{"formula": "CH3N(CH2)CH2(ads) on Mo(110)", "xc": "rev-vdW-DF2", "shortest C-Mo distance (adsorbate C, surface Mo) [Å]": 2.29, "shortest N-Mo distance (adsorbate N, surface Mo) [Å]": 2.15, "longest C-N bond length in the adsorbate [Å]": 1.47}